Calculated properties

formula	case	method	remark	result
Si3H8 adsorbed on Si-terminated PtSi(011) (axes b < a < c) precovered with 3.8 CH2CHCH2 per nm²	slab cell with a surface area of 1.58 nm²	rev-vdW-DF2	-	net Bader charge on the adsorbate -0.01 e; work function change on adsorption 0.03 eV; highest harmonic wavenumber of the adsorbate 2168 cm-1
clean α-Al2O3(0001)	ligand transfer O* + COCl2 → O-COCl* + Cl*, which hands Cl to a top Al atom (originally bonded to 3 O), 1.37 nm² slab cell	rev-vdW-DF2//r²SCAN+rVV10	not checked against measurements; includes a rearrangement of the surface; the barrier may be largely the molecule's release from another site	reverse barrier 2.09 eV